- Ba2NiReO6 (space group Fm-3m): r2SCAN+U Ni-projected spin moment magnitude from a calculation with spin-orbit coupling 1.74 μ_B, Re-projected spin moment magnitude from a calculation with spin-orbit coupling 0.46 μ_B, total ms (with SOC) 2.96 μB per formula unit
- IrKCl6 (space group F-43m, No. 216): r2SCAN+rVV10 Ir-projected spin moment magnitude from a calculation with spin-orbit coupling 0.72 μ_B, total ms (with SOC) 1.57 μB per formula unit
- Pt12Fe3Cr (space group P4/mmm, No. 123): r2SCAN meta-GGA Cr-projected spin moment magnitude from a calculation with spin-orbit coupling 3.25 μ_B, Fe-projected spin moment magnitude from a calculation with spin-orbit coupling 3.56 μ_B
- Sr2USe5H (space group Cmc21, No. 36): r2SCAN+rVV10 U-projected spin moment magnitude from a calculation with spin-orbit coupling 1.18 μ_B
- PuScKCl6 (space group P-31c, No. 163): r2SCAN+rVV10 Sc-projected spin moment magnitude from a calculation with spin-orbit coupling 0.24 μ_B, Pu-projected spin moment magnitude from a calculation with spin-orbit coupling 5.05 μ_B, total ms (with SOC) 5.86 μB per formula unit
- RuReTa3 (space group P4/mmm, No. 123): r2SCAN meta-GGA Ru-projected spin moment magnitude from a calculation with spin-orbit coupling 0.32 μ_B, total ms (with SOC) 0.29 μB per formula unit
- Re3CoLa5O16 (space group P-1, No. 2): r2SCAN+U Co-projected spin moment magnitude from a calculation with spin-orbit coupling 2.58 μ_B, total ms (with SOC) 1.05 μB per formula unit
- AuNi4Yb (space group F-43m, No. 216): r2SCAN meta-GGA Yb-projected spin moment magnitude from a calculation with spin-orbit coupling 0.33 μ_B, Ni-projected spin moment magnitude from a calculation with spin-orbit coupling 0.46 μ_B, total ms (with SOC) 1.90 μB per formula unit
- MgPbNaCl6 (space group P-31c, No. 163): r2SCAN+rVV10 Pb-projected spin moment magnitude from a calculation with spin-orbit coupling 0.20 μ_B, total ms (with SOC) 1.00 μB per formula unit
- Ti2NpTl3Te6 (space group C2/m, No. 12): r2SCAN+rVV10 Np-projected spin moment magnitude from a calculation with spin-orbit coupling 3.59 μ_B, Ti-projected spin moment magnitude from a calculation with spin-orbit coupling 0.94 μ_B
- Au2Ti6ON (space group Fm-3m, No. 225): r2SCAN meta-GGA Ti-projected spin moment magnitude from a calculation with spin-orbit coupling 0.35 μ_B, total ms (with SOC) 3.27 μB per formula unit
- YbB12 (space group Fm-3m, No. 225): r2SCAN meta-GGA Yb-projected spin moment magnitude from a calculation with spin-orbit coupling 0.14 μ_B
- UCs2F6 (space group Immm, No. 71): r2SCAN+U U-projected spin moment magnitude from a calculation with spin-orbit coupling 1.59 μ_B, total ms (with SOC) 1.91 μB per formula unit
- Pt2RuTa (space group I4/mmm, No. 139): r2SCAN meta-GGA Ru-projected spin moment magnitude from a calculation with spin-orbit coupling 0.82 μ_B, Pt-projected spin moment magnitude from a calculation with spin-orbit coupling 0.20 μ_B, total ms (with SOC) 1.08 μB per formula unit
- Rb2USnS4 (space group P2/m): r2SCAN+rVV10 U-projected spin moment magnitude from a calculation with spin-orbit coupling 1.81 μ_B
- VWCo6 (space group P-6m2): r2SCAN meta-GGA V-projected spin moment magnitude from a calculation with spin-orbit coupling 0.99 μ_B, W-projected spin moment magnitude from a calculation with spin-orbit coupling 0.30 μ_B, Co-projected spin moment magnitude from a calculation with spin-orbit coupling 0.82 μ_B, total ms (with SOC) 2.90 μB per formula unit